Simulation summary

We ran DD-PBE0 on HSE06 geometries on Sb on Si's site next to Te on Si's site in diamond cubic Si in Fd-3m (charge 0, spin 1/2, about C3v symmetry, nucleus: Si with 4 Si at 2.34 to 2.36 Å, 5.75 Å from the atom with the most spin, mean of 3 alike) (remark: the cell is far too small for this state) and found that its spin density integrated over the atom's Voronoi cell is 0.005 electrons.
When a strontium atom occupying a hafnium lattice site next to a tantalum atom occupying a hafnium lattice site in ferroelectric orthorhombic hafnium(IV) oxide (charge 0, spin 1/2, about C1 symmetry, nucleus: Sr with 8 O at 2.31 to 3.05 Å, part of the defect, 2.32 Å from the atom with the most spin) is calculated with r2SCAN on HSE06 geometries (remark: this charge is never the stable one; the electron may be partly the host's own), the spin density integrated over the atom's Voronoi cell is 0.021 electrons.
We ran r2SCAN on HSE06 geometries on a silver atom occupying a silicon lattice site in 4H-carborundum (4H polytype, charge -2, spin 1/2, on the hexagonal site of Si, about C1 symmetry, nucleus: C with 3 Si at 1.81 to 1.83 Å and 1 Ag at 2.14 Å, 3.44 Å from the atom with the most spin) and found that its spin density integrated over the atom's Voronoi cell is 0.226 electrons.
When an aluminum atom occupying a zirconium lattice site next to a fluorine atom occupying an oxygen lattice site in ordered Hf0.5Zr0.5O2 in Pc, monoclinic (polar orthorhombic phase, Hf and Zr in alternate (001) planes, charge -1, spin 1/2, on the O site with 1 Hf and 2 Zr at a mean 2.11 Å, about C1 symmetry, nucleus: Zr with 6 O at 2.08 to 2.44 Å and 1 F at 2.47 Å, with the most spin) is calculated with PBEsol on HSE06 geometries, the spin density integrated over the atom's Voronoi cell is 0.344 electrons.
When a lanthanum atom occupying a zirconium lattice site next to an oxygen-site vacancy in monoclinic zirconium(IV) oxide (charge -2, spin 1/2, on the O site with 3 Zr at a mean 2.09 Å, about C1 symmetry, nucleus: La with 7 O at 2.26 to 3.16 Å, part of the defect, 3.57 Å from the atom with the most spin) is calculated with HSE06 hybrid DFT, the spin density integrated over the atom's Voronoi cell is 0.017 electrons, the net p-electron spin within the atom's projector augmented-wave sphere is 0.001 electrons, the d contribution to the site's PAW-sphere spin magnetisation is 0.001 electrons and the f-orbital spin population in the atom's PAW sphere is 0.001 electrons.